DFT results

When orthorhombic ZrSnO4 (Cmmm, no. 65) is calculated with r²SCAN, the C44 is 89.0 GPa, the C55 is 107 GPa and the C66 is 38.2 GPa.

When orthorhombic Y6Ag5Bi (Immm, no. 71) is calculated with r²SCAN, the C44 is 26.9 GPa, the C55 is 18.6 GPa and the C66 is 33.8 GPa.

When monoclinic SrSn(AsO4)2 (C2/m, no. 12) is calculated with r²SCAN, the C11 is 83.2 GPa, the C12 is 41.9 GPa, the C13 is 27.5 GPa, the C22 is 197 GPa, the C23 is 55.3 GPa and the C33 is 112 GPa.

When cubic Ba3BiO (Pm-3m, no. 221) is calculated with r²SCAN+rVV10, the C11 is 77.7 GPa, the C12 is 26.4 GPa and the C44 is 23.5 GPa.

When triclinic Bi4(P2Se6)3 (P-1, no. 2) is calculated with r²SCAN+rVV10, the C11 is 46.7 GPa, the C12 is 16.2 GPa, the C13 is 13.9 GPa, the C22 is 47.7 GPa, the C23 is 9.5 GPa and the C33 is 46.2 GPa.

When tetragonal W2RhPt (P4/mmm, no. 123) is calculated with r²SCAN, the C11 is 452 GPa, the C12 is 307 GPa, the C13 is 208 GPa, the C33 is 529 GPa, the C44 is 200 GPa and the C66 is 305 GPa.

We ran r²SCAN+rVV10 on monoclinic HgGeSe (P2_1/m, no. 11) and found that its C44 is 5.2 GPa, its C55 is 5.7 GPa, its C66 is 35.6 GPa, its C15 is 2.5 GPa, its C25 is 1.8 GPa and its C35 is -1.3 GPa.

When monoclinic Ba2(C2HO4)2(C2O4)·2H2O (P2_1/c, no. 14) is calculated with r²SCAN+rVV10, the C11 is 69.2 GPa, the C12 is 20.7 GPa, the C13 is 14.5 GPa, the C22 is 64.6 GPa, the C23 is 22.9 GPa and the C33 is 47.5 GPa.

When monoclinic Si(SO4)2 (C2/m, no. 12) is calculated with r²SCAN+rVV10, the C11 is 19.6 GPa, the C12 is 15.5 GPa, the C13 is 4.1 GPa, the C22 is 19.9 GPa, the C23 is 11.3 GPa and the C33 is 246 GPa.

We ran r²SCAN on hexagonal SrReH9 (P6_3/mmc, no. 194) and found that its C11 is 64.3 GPa, its C12 is 21.6 GPa, its C13 is 23.5 GPa, its C33 is 90.2 GPa and its C44 is 17.2 GPa.

We ran r²SCAN+U on monoclinic InWO4 (P2_1/c, no. 14) and found that its C44 is 145 GPa, its C55 is 85.0 GPa, its C66 is 140 GPa, its C15 is 31.2 GPa, its C25 is -14.4 GPa and its C35 is 12.6 GPa.

We ran r²SCAN on Ca3P4O13 (C2/c) and found that its C11 is 142 GPa, its C12 is 73.8 GPa, its C13 is 59.3 GPa, its C22 is 78.0 GPa, its C23 is 52.8 GPa and its C33 is 105 GPa.

When hexagonal Sc3Ru3GeAs2 (P-62m, no. 189) is calculated with r²SCAN, the C11 is 295 GPa, the C12 is 111 GPa, the C13 is 105 GPa, the C33 is 269 GPa and the C44 is 86.9 GPa.

When Y5AsTe5 (C2/m) is calculated with r²SCAN+rVV10, the C11 is 110 GPa, the C12 is 15.8 GPa, the C13 is 34.1 GPa, the C22 is 152 GPa, the C23 is 16.3 GPa and the C33 is 112 GPa.

When monoclinic LaCuZn11 (C2/m, no. 12) is calculated with r²SCAN, the C44 is 83.0 GPa, the C55 is 52.2 GPa, the C66 is 45.6 GPa, the C15 is 0.4 GPa, the C25 is -0.7 GPa and the C35 is -1.3 GPa.

When tetragonal TaNb14Rh (P4/mmm, no. 123) is calculated with r²SCAN, the C11 is 284 GPa, the C12 is 136 GPa, the C13 is 135 GPa, the C33 is 286 GPa, the C44 is 36.5 GPa and the C66 is 36.0 GPa.

When orthorhombic ScB2C (Pbam, no. 55) is calculated with r²SCAN, the C44 is 131 GPa, the C55 is 114 GPa and the C66 is 203 GPa.

We ran r²SCAN on tetragonal LaPd4As3 (P4/mmm, no. 123) and found that its C11 is 174 GPa, its C12 is 77.3 GPa, its C13 is 108 GPa, its C33 is 152 GPa, its C44 is 33.7 GPa and its C66 is 27.9 GPa.

We ran r²SCAN on orthorhombic SrTaO2N (Pmc2_1, no. 26) and found that its C11 is 357 GPa, its C12 is 133 GPa, its C13 is 110 GPa, its C22 is 291 GPa, its C23 is 66.4 GPa and its C33 is 259 GPa.

When orthorhombic YbPdAl2 (Cmcm, no. 63) is calculated with r²SCAN, the C44 is 34.0 GPa, the C55 is 73.9 GPa and the C66 is 33.5 GPa.

When Ba2PdPt3 (R-3m) is calculated with r²SCAN, the C11 is 170 GPa, the C12 is 82.9 GPa, the C13 is 75.8 GPa, the C33 is 153 GPa, the C44 is 32.5 GPa and the C14 is 6.0 GPa.

When trigonal YCuZnP2 (P3m1, no. 156) is calculated with r²SCAN, the C11 is 199 GPa, the C12 is 50.8 GPa, the C13 is 51.0 GPa, the C33 is 186 GPa, the C44 is 35.1 GPa and the C14 is 7.8 GPa.

When triclinic C8H14O8 (P-1, no. 2) is calculated with r²SCAN+rVV10, the C45 is -0.3 GPa, the C46 is 2.0 GPa and the C56 is -1.2 GPa.

We ran r²SCAN on orthorhombic Pd5CuAl2 (Pbam, no. 55) and found that its C44 is 88.2 GPa, its C55 is 77.1 GPa and its C66 is 31.8 GPa.